{"formula": "cubic Be₁₇Ca₁₂O₂₉", "sg": "F4̄3m", "xc": "r²SCAN", "vibrational free energy at 50 K [meV/atom]": 89, "vibrational free energy at 100 K [meV/atom]": 89, "vibrational free energy at 200 K [meV/atom]": 84, "vibrational free energy at 298 K [meV/atom]": 73, "vibrational free energy at 600 K [meV/atom]": 7, "vibrational free energy at 1000 K [meV/atom]": -131}
{"formula": "tetragonal Ag₂KSbS₄", "sg": "I4̄2m", "case": "conduction electrons", "xc": "HSE06 with spin–orbit coupling", "absolute Seebeck coefficient S(T = 600 K) at doping level N = 1e+18 cm⁻³ [uV/K]": -418, "absolute Seebeck coefficient S(T = 600 K) at doping level N = 1e+19 cm⁻³ [uV/K]": -227, "absolute Seebeck coefficient S(T = 600 K) at doping level N = 1e+20 cm⁻³ [uV/K]": -78}